According to TASK, AgC2Na [#123] has a calculated band gap of 2.29 eV.
According to HSE06 hybrid DFT, Mg2MnSe3 [Imm2] (remark: not the ground state) has a calculated band gap of 2.77 eV.
According to mBEEF, a (110) thin film of IrMgSc2 (≈9-Å-thick layer with the outermost Ir substituted by Co, indices in the ordered crystal's lattice basis) has a calculated band gap of 0.00 eV.
According to HSE06 hybrid DFT, Zr2S3 [R-3] has a calculated band gap of 0.00 eV.
Experimentally, bulk CdO (Fm-3m) has an optical gap of 2.5 eV (direct). At the sX-LDA level, the (10-11) surface of CdO [P63/mmc] (8.2 Å film) shows a calculated band gap of 1.34 eV.
At the SCAN+rVV10 level, the (110) Mo3Ti surface [#225] (film thickness 4.4 Å) shows a calculated band gap of 0.00 eV.
According to DFT (PBEsol), the (100) surface of NbMn4P2 [P42/mnm] (13.4 Å film) (remark: doubtful) has a calculated band gap of 0.00 eV.
At the MS-PBEl level, the (100) surface of TaWMo [I4mm] (12.7 Å film) shows a calculated band gap of 0.00 eV.
According to optB88-vdW, Al4GaInSe3Te3 [#8] has a calculated band gap of 1.39 eV.
At the WC level, Al2GaN6Sc3 [#8] shows a calculated band gap of 2.79 eV.
According to SCAN+rVV10, a (100) film of YbAu2Si2 (about 11 Å thick) (remark: 4f levels left out) has a calculated band gap of 0.00 eV.
In the lab, bulk Ni2Si (Pnma) shows a band gap of 0 eV (metallic, no gap). According to HSE06 hybrid DFT, the (10-10) surface of Ni2Si [P-62m] (22.1 Å film) has a calculated band gap of 0.00 eV.
At the HSE06 hybrid DFT level, a (10-10) thin film of CaHgSn (roughly 8 angstroms thick) shows a calculated band gap of 0.00 eV.
According to HSE06 hybrid DFT, the (100) Ir2Si2Sr surface [#129] (film thickness 8.3 Å) has a calculated band gap of 0.00 eV.
According to r2SCAN+D3(BJ), HfS2SnTe2 [#10] has a calculated band gap of 0.00 eV.
According to HSE06 hybrid DFT, Ge2Ir2Tb [#129] has a calculated band gap of 0.00 eV.